First-principles data

CaCl2-type platinic oxide
functional: r2SCAN+rVV10
atomic volume: 10.6 Å³ per atom

Na2Ti2Sb2O [I4/mmm]
functional: r²SCAN
net magnetic moment μ: 0.00 Bohr magnetons per atom

CuZnSeBr [Pmmn]
functional: derived from a calculation of effective masses (r2SCAN on HSE06+D3's structure, without spin-orbit coupling)
mean intralayer effective mass of holes with the r²SCAN functional: 0.66 mₑ

BiSiTe3 [R-3]
functional: r²SCAN
electron density-of-states effective mass: 0.17 mₑ
lowest eigenvalue of the electron effective-mass tensor at the r2SCAN level: 0.13 mₑ
r2SCAN electron effective mass along the heaviest direction: 0.39 mₑ
interband spacing to the next-higher band at the electron band edge: 0.57 eV
density of states effective mass of holes m_dh: 0.42 mₑ
hole effective mass in the lightest direction: 0.30 mₑ